1. OH-terminated amorphous Al2O3 (7.2 groups/nm²) with Mo(C6H6)* from Mo(C6H6)2 adsorption (C6H6 given off as the byproduct), reaction Mo(C6H6)* + H2 → Mo(H2)* + C6H6 (with the co-reactant's H-H bond parted), 1.11 nm² cell, gas at 10 Pa: transition-state theory on r2SCAN+rVV10 (remark: not checked against measurements; an upper limit; its electronic state is in doubt; one patch of a glass that a learned potential made; the adsorbed product is no minimum; the precursor's own reaction is doubtful; the slab has a lower form) activation energy from the local Arrhenius slope for gaseous product desorption at 250 °C 0.63 eV, log10 of the pre-exponential factor for product desorption in s⁻¹ at 250 °C 15.3, log10 of the desorption rate constant of the gaseous product in s⁻¹ at 250 °C 9.3
2. amorphous In-Ga-Zn oxide (In:Ga:Zn = 1:3:6), Zn atom (bonded to 3 O; to 4 O without the defect; 2.01 Å from the defect) at an O vacancy (charge 0; the missing O was bonded to 1 Ga and 3 Zn; nearest metals Zn at 1.4 Å, Zn at 1.6 Å, Zn at 2.0 Å, Ga at 2.5 Å and Zn at 2.9 Å): r2SCAN meta-GGA (remark: such values missed their lab check; a learned potential made the glass) ⁶⁷Zn quadrupolar coupling constant C_Q -11.1 MHz, EFG tensor asymmetry 0.72